DD-PBE0 on HSE06 geometries predicts that a Cl dopant on an O site adjacent to a N dopant on an O site in α-Al2O3 (space group R-3c) (charge state +1, total spin 1/2, approximate point group C1) has a net spin on all the Al atoms of 0.03 electrons, a net spin on all the Cl atoms of 0.05 electrons, a net spin on all the N atoms of 0.83 electrons and a net spin on all the O atoms of 0.09 electrons.
DD-PBE0 on HSE06 geometries predicts that a Ta dopant on an Al site in w-AlN (-1 charge state, S = 3/2, symmetry close to Cs) (remark: sensitive to the k-mesh) has a net spin on all the Al atoms of 0.61 electrons, a net spin on all the N atoms of 0.75 electrons and a net spin on all the Ta atoms of 1.64 electrons.
PBEsol on HSE06 geometries gives an Al dopant on a Ti site adjacent to a F dopant on an O site in rutile (TiO2) (charge state +1, total spin 1/2, approximate point group C1) a net spin on all the Al atoms of 0.00 electrons, a net spin on all the F atoms of 0.00 electrons, a net spin on all the O atoms of 1.08 electrons and a net spin on all the Ti atoms of -0.08 electrons.
PBEsol on HSE06 geometries predicts that an Al dopant on a Ga site adjacent to a Fe dopant on a Ga site in β-Ga2O3 (charge +1, spin 2, on the Ga site with 6 O at a mean 2.00 Å and the Ga site with 6 O at a mean 2.00 Å, about C1 symmetry) (remark: the ground state is unsure) has a net spin on all the Al atoms of 0.00 electrons, a net spin on all the Fe atoms of 3.20 electrons, a net spin on all the Ga atoms of 0.05 electrons and a net spin on all the O atoms of 0.74 electrons.
PBEsol on HSE06 geometries predicts that an Al dopant on a Zr site adjacent to a Hf dopant on a Zr site in monoclinic ZrO2 (charge state 0, total spin 1/2, approximate point group C1) (remark: a lower, rearranged state exists) has a net spin on all the Al atoms of -0.01 electrons, a net spin on all the Hf atoms of 0.00 electrons, a net spin on all the O atoms of 1.04 electrons and a net spin on all the Zr atoms of -0.03 electrons.
DD-PBE0 on HSE06 geometries gives an Al dopant on a Zr site adjacent to a Sc dopant on a Hf site in ordered Hf0.5Zr0.5O2 (space group Pc) (polar orthorhombic phase, alternating Hf/Zr (001) layers, charge state -1, S = 1/2, approximately C1 symmetry) (remark: this charge is never the stable one) a net spin on all the Al atoms of -0.01 electrons, a net spin on all the Hf atoms of 0.00 electrons, a net spin on all the O atoms of 1.03 electrons, a net spin on all the Sc atoms of -0.01 electrons and a net spin on all the Zr atoms of -0.01 electrons.
HSE06 gives an Al dopant on a B site adjacent to a Be dopant on a B site in h-BN (lattice fixed at experiment, +1 charge state, S = 1, symmetry close to C1) a net spin on all the Al atoms of 0.00 electrons, a net spin on all the B atoms of -0.06 electrons, a net spin on all the Be atoms of 0.00 electrons and a net spin on all the N atoms of 2.06 electrons.
r2SCAN on HSE06 geometries gives an Al dopant on a Si site adjacent to a Cl dopant on a C site in 4H-SiC (4H polytype, q = +1, S = 1/2, C(h)–Si(h) pair, ≈Cs point group) a net spin on all the Al atoms of 0.00 electrons, a net spin on all the C atoms of 0.27 electrons, a net spin on all the Cl atoms of 0.02 electrons and a net spin on all the Si atoms of 0.71 electrons.
r2SCAN on HSE06 geometries gives an Al dopant on a Ge site adjacent to the H interstitial in alpha-quartz GeO2 (space group P3121) (charge state +1, total spin 1/2, approximate point group C1) (remark: HSE06, which gave the structure, may spread the hole too far) a net spin on all the Al atoms of -0.01 electrons, a net spin on all the Ge atoms of -0.02 electrons, a net spin on all the H atoms of 0.00 electrons and a net spin on all the O atoms of 1.03 electrons.
r2SCAN on HSE06 geometries gives an Al dopant on a Hf site adjacent to an Y dopant on a Hf site in ferroelectric orthorhombic HfO2 (charge state -1, total spin 1/2, approximate point group C1) (remark: this charge is never the stable one; the electron may be partly the host's own) a net spin on all the Al atoms of -0.01 electrons, a net spin on all the Hf atoms of -0.01 electrons, a net spin on all the O atoms of 1.02 electrons and a net spin on all the Y atoms of 0.00 electrons.